r²SCAN+U run on CoAuO2 (P63/mmc) finished: theoretical density = 10.88 g/cm3, energy above the convex hull of competing phases = -37 meV per atom
r2SCAN run on TaRe3Al4 (P4mm) finished: theoretical density = 11.93 g/cm3, energy above the convex hull of competing phases = 39 meV per atom, cohesive energy of the solid = 5.98 eV/atom, DOS(E_F) = 0.22 per eV per atom
r2SCAN run on K4PtO4 (C2/m) finished: theoretical density = 4.10 g/cm3, energy above the convex hull of competing phases = -43 meV per atom, cohesive energy of the solid = 3.55 eV/atom
vdW-DF3-opt2 run on KBaSb (P63/mmc) finished: theoretical density = 4.37 g/cm3, energy above the convex hull of competing phases = -69 meV per atom
PBE run on LuRu2B6 (Immm) finished: theoretical density = 8.28 g/cm3, energy above the convex hull of competing phases = 145 meV per atom, cohesive energy of the solid = 6.50 eV/atom, DOS(E_F) = 0.31 per eV per atom
r²SCAN+rVV10 run on Li4SrP2 (R-3m) finished: theoretical density = 2.38 g/cm3, energy above the convex hull of competing phases = -13 meV per atom, cohesive energy of the solid = 3.18 eV/atom
PBE run on CeScSbH (I4/mmm) finished: theoretical density = 6.12 g/cm3, energy above the convex hull of competing phases = 48 meV per atom, cohesive energy of the solid = 4.12 eV/atom, DOS(E_F) = 1.91 per eV per atom
r2SCAN run on YbNiSi2 (Cmcm) finished: theoretical density = 7.45 g/cm3, energy above the convex hull of competing phases = 95 meV per atom, cohesive energy of the solid = 4.67 eV/atom, DOS(E_F) = 0.44 per eV per atom
r2SCAN run on RbMnBr3 (P63/mmc) finished: theoretical density = 4.01 g/cm3, energy above the convex hull of competing phases = -17 meV per atom, cohesive energy of the solid = 3.17 eV/atom; vs observed: density 4 g/cm³ (CsNiCl3 type, X-ray diffraction)
r2SCAN run on Cs3Ho2F9 (R3m) finished: theoretical density = 5.09 g/cm3, energy above the convex hull of competing phases = 71 meV per atom
r²SCAN+D4 run on PNH3Cl3 (Cm) finished: theoretical density = 1.77 g/cm3, energy above the convex hull of competing phases = 113 meV per atom
r²SCAN+rVV10 run on La2PHBr2 (P3m1), no spin finished: theoretical density = 4.91 g/cm3, cohesive energy of the solid = 4.70 eV/atom